ZnSO₄·7H₂O (P2₁2₁2₁, #19) by PBE0 -> energy of formation -1.18 eV/atom; vs measured: formation enthalpy -735.6 kcal/mol for ZnSO4(H2O)7 (goslarite, 298 K)